Simulation summary

Q: What does RPBE give for the N-doped (11-22)[1-100] symmetric tilt grain boundary in hcp Ru (1.06 solute atoms/nm²) (remark: the same calculation in r2SCAN missed its lab check)?
A: The minimum segregation energy over all sites, relative to the most stable bulk Ru site (negative if bound) is -0.63 eV.